Simulation summary

Ru(0001) with 1 ML of H in fcc sites, C atom (in C12H33HfN4, which has no bond to the surface; bonded to 3 H and N; C-N 1.46 Å) of reacted Hf(NEtMe)4 (turned into C12H33HfN4 (with H from the slab, with no bond to the surface)), at a coverage of 0.63/nm² by r2SCAN on r2SCAN+rVV10 geometries (remark: other products may be lower; the hole is probably overscreened in this small cell) -> Bader charge of C (with the core hole, counting its charge) -0.76 e, adsorbate's gain of Bader electrons with the core hole (which overstates the charge transfer) 0.26
hydroxylated anatase TiO2(001), with 4.7 terminal OH per nm², Hf atom (bonded to 4 F, and to 3 O of the surface) of intact adsorbed HfF4, coverage 0.78 per nm² by r2SCAN ΔSCF on r2SCAN+rVV10 geometries (remark: its lab check passed, but had no case like this; the real surface's full reconstruction is left out; its calibration, in a metal, may not carry over; less sure for a transition metal in a compound) -> core-level Hf 4f7/2 binding energy (from the vacuum level of the adsorbate-free surface, calibrated to one measured line) 22.82 eV
a shorted capacitor of wurtzite AlN (0001) between Ti-ended TiN(111) electrodes, 8 cation planes thick, rock-salt TiN strained to fit the film, abrupt single-domain model, with 1/3 N removed for each outermost cation at its top interface, at the bottom electrode by PBEsol on r2SCAN+rVV10 geometries (remark: the same calculation in r2SCAN+rVV10 missed its lab check; sensitive to spin; includes any change in the interface's bonding) -> change in the electron barrier on polarization switching (pointing away from the electrode minus toward it) -0.26 eV
perovskite SrZrO3 with 2 Ta for Zr and 1 Sr vacancy in 8 formula units, lowest arrangement found, stress-free, space group P1 by HSE06 on r2SCAN+rVV10 geometries (remark: not checked against measurements) -> calculated band gap 4.95 eV
amorphous Ga-Zn-O with Ga:Zn = 5:1, O atom (bonded to 3 Ga; 3.12 Å from the defect) at an O vacancy (charge +2; the missing O was bonded to 3 Ga; nearest metals Ga at 2.2 Å, Ga at 2.3 Å, Ga at 2.4 Å, Ga at 2.9 Å and Ga at 3.3 Å) by LAK on r2SCAN geometries (remark: such values missed their lab check; a learned potential made the glass) -> quadrupole coupling C_Q of ¹⁷O 4.97 MHz
the aqueous conversion of [Bi(C2H8N2)2(H2O)4]³⁺ (distorted dodecahedral, singlet, ligand bound by 4 amine N) to [Bi(C2H8N2)(C2H9N2)(OH)(H2O)2]³⁺ (pentagonal pyramidal, singlet, ligand bound by 3 amine N, protonated at amine N), balanced by liquid water; ligand, in any protonation state: ethylenediamine by r2SCAN-D4/SMD//B3LYP-D4 with no outer waters (remark: not checked against measurements) -> standard Gibbs energy change at 25 °C -10.8 kJ/mol
Si/Al(110) (single adatom) by r2SCAN+rVV10 -> distance to the nearest Al atom (at the easiest hop's saddle) 2.42 Å, height above the clean surface's outermost atom (at the easiest hop's saddle) 1.16 Å, Bader charge (at the easiest hop's saddle) -1.77 e, magnitude of its Hirshfeld spin moment (at the easiest hop's saddle) 0.00 μB
solid Ni(C12H15N2Si)2 (C12H15N2Si has SMILES C[Si](C)(C)[N-]c1cccc2cccnc12), molecular crystal, SG C2/c, 4 f.u./primitive cell by rev-vdW-DF2 -> mean Ni-N bond length 1.951 Å, shortest intermolecular C-H contact 2.72 Å, shortest intermolecular H-H contact 2.17 Å, shortest intermolecular C-C contact 3.38 Å, shortest intermolecular Ni-C contact 4.32 Å
w-AlN, strontium-on-aluminum substitution (Sr(Al)), charge +1, spin 1, about Cs symmetry, nucleus: N with 4 Al at 1.85 to 1.90 Å, 2.78 Å from the atom with the most spin, mean of 2 alike by DD-PBE0 on HSE06 geometries (remark: the sign means little, as η is near 1) -> quadrupole coupling eQVzz/h of ¹⁴N 0.11 MHz
β-Si3N4(0001) with 6.0 NH2 and 6.0 NH per nm², reaction N-AlEt2* + NH3 + NH3 → N-AlEt(NH2)* + C2H6 + NH3 (co-reactant's ligand exchange; following N-H* + AlEt3 → N-AlEt2* + C2H6; the grafted Al is bonded to one N and two NH2 of the surface), 1.50 nm² cell by HSE06-D3(BJ)//r2SCAN+rVV10 with a ωB97M-V cluster correction (remark: not checked against measurements; includes a rearrangement of the surface; other bonds change too) -> co-adsorption energy of both molecules before reaction (negative if bound) -1.18 eV
hydroxylated (-111) surface of monoclinic HfO2 with 2.3 terminal and 2.3 bridging OH groups per nm², N atom (in C16H41HfN4; bonded to H, 2 C and Hf) of reacted Hf(NEt2)4 (turned into C16H41HfN4 (with H from the slab, on O)), at a coverage of 0.57/nm² by r2SCAN ΔSCF on r2SCAN+rVV10 geometries (remark: not checked against measurements; other products may be lower) -> core-level N 1s binding-energy shift (relative to N bonded to 2 C and Hf in gaseous Hf(NEt2)4) 1.79 eV, initial-state part of the N 1s shift (relative to N bonded to 2 C and Hf in gaseous Hf(NEt2)4) 2.18 eV, final-state (screening) part of the N 1s shift (relative to N bonded to 2 C and Hf in gaseous Hf(NEt2)4) -0.39 eV
a Ge dangling bond (backed by two Si and one Ge) near the interface of SiO2 on relaxed Si0.75Ge0.25(001), 0.9 Å into the Si0.75Ge0.25 from interface 1, total charge 0, reaction: Ge• + HCl → Ge-Cl + H by r2SCAN+rVV10 (remark: one path at one site in one model; the released atom ends up bonded, not free; an end point may not be fully relaxed; the path dips below its end; the products have a lower arrangement; not checked against measurements) -> energy of the final state relative to the neutral dangling bond alone and HCl in the gas 0.29 eV
4H-SiC (P63mc), Si on C's site next to Si on C's site, 4H polytype, charge +2, Cs symmetry, local vibrational mode: the 3rd highest of 3, in a phonon gap by RPBE at r2SCAN's lattice (remark: its lab check passed, but had no case like this) -> harmonic wavenumber 641 cm-1
F interstitial near the amorphous HfO2/amorphous InGaZn4O7 interface, 0.0 Å into the amorphous InGaZn4O7 from interface 1, bonded to 2 Hf + 1 Zn at charge -1 by hybrid DFT (HSE06) (remark: one site in one model) -> net spin moment (charge state -1) 0.00 μB, length of the F atom's shortest bond, to Zn (charge state -1) 1.984 Å, intrinsic atomic orbital (IAO) charge of the F atom (charge state -1) -0.61 e
NbCl5* → NbCl4* + Cl* on the Si-terminated NbSi2(10-12) surface with 6.5 CH3/nm² preadsorbed, 1.53 nm² of surface per periodic cell by harmonic transition-state theory on r2SCAN+rVV10//rev-vdW-DF2 (remark: the same calculation in rev-vdW-DF2 missed its lab check on clean surfaces' barriers; the surface itself rearranges; the layer rearranges into a higher form than its reference, and a lower one may exist; may include a further rebuilding of the surface; getting through the layer probably has a higher barrier; may be too fast, as any rise to the separated fragments isn't counted) -> log10 of the reaction probability per collision from the gas (300 °C, if the layer doesn't block it) -7.6
a shorted capacitor of polar (Pca21) Hf0.5Zr0.5O2 (001) between Ta(110) electrodes, 8 cation planes thick, ordered alloy, bcc Ta strained to fit the film, abrupt single-domain model, polarization counted from cubic fluorite by TASK on r2SCAN+rVV10 geometries (remark: the same calculation in r2SCAN+rVV10 missed its lab check; includes any change in the interface's bonding) -> change in the electron barrier on polarization switching (pointing away from the electrode minus toward it) -0.63 eV
rhombohedral perovskite LaAlO3, iron-on-aluminum substitution (Fe(Al)) by hybrid DFT (HSE06) (remark: may be too deep; less sure for a partly filled d or f shell; r2SCAN misplaces the host's 4f levels; the host's gap may be too narrow; this method missed its lab check) -> transition level above valence band (0/-1) 3.68 eV, transition level below conduction band (0/-1) 1.80 eV
freestanding Hf0.5Zr0.5O2 membrane with (001) faces and 2 cation layers, derived from the monoclinic P21/c polymorph, 2 H2O adsorbed on each side of the slab per 27 Å² cell, alternating Hf and Zr cation planes by PBEsol on r2SCAN+rVV10 geometries (remark: not checked against measurements; sensitive to the arrangement of H) -> magnitude of the difference between its faces' vacuum levels 0.12 eV
GeSe2 glass, one HCl molecule, energetically preferred site in one glass model, centered 1.82 Å from the nearest atom of the unperturbed network, closest approach H–Se at 2.30 Å by rev-vdW-DF2 on r2SCAN+rVV10 geometries (remark: not checked against measurements; a learned potential made the glass; counted from a lower form of the glass) -> solution energy (from the free gas, negative if bound) -0.44 eV
bare Mo(110), band of the antisymmetric C-H stretch of CH3 bonded to C (4 modes per cell) at the reacting site after the step Ru(dmbd)(CO)3 → Ru(dmbd)(CO)2* + CO* (dmbd = 2,3-dimethylbutadiene), 1.1 nm² cell by r2SCAN+rVV10 (remark: not checked against measurements; the product may have lower forms) -> infrared intensity (per cell, field normal to the surface) 11 km/mol
amorphous Ga-Zn-O with Ga:Zn = 2:1, Ga atom (with a share of the trapped electrons; neighbours O at 1.88, 1.89 and 2.01 Å; nearest metal Zn at 2.39 Å; 3.34 Å from the defect) at interstitial H (charge -1; as a hydroxyl; nearest metals Ga at 2.5 Å, Zn at 2.6 Å, Ga at 2.7 Å, Zn at 2.7 Å and Zn at 2.9 Å) by LAK ΔSCF on r2SCAN geometries (remark: not checked against measurements; a learned potential made the glass; metals trap two of the electrons; includes a lasting rearrangement of the glass; without the cell's charged background, about 0.2 eV higher per unit of positive charge) -> core-level Ga 2p binding-energy shift (relative to its element's mean in the defect-free film) -0.87 eV
diamond cubic Si, chromium–zinc complex (Cr(i)–Zn(Si)), net magnetization 4 μB (q = 0), 5 μB (q = -1) by hybrid DFT (HSE06) -> transition level above valence band (0/-1) 0.88 eV, transition level below conduction band (0/-1) 0.26 eV
intermediate in the aqueous cleavage of the W-N bond of WO2(OH)-NHWO2OH (a cluster model of the oxidised surface of a nitride of W) by H2O2 (keeping its O-O bond), 3 further explicit waters, etchant at 1 mol/L, a path on which the metal first binds the new group; at this point: with the bond whole and a new group other than water on the metal by ωB97M-V/SMD//B3LYP-D4 -> W-N Wiberg bond order (bond to the leaving group) 0.26, intrinsic atomic orbital charge on the central W 2.04 e, intrinsic atomic orbital charge on the leaving N -0.96 e
O-transfer step from adsorbed COOH to the Rh(100) surface, COOH* → COH* + O* by optB88-vdW//rev-vdW-DF2 (remark: not checked against measurements) -> reaction energy (each species adsorbed separately) 0.11 eV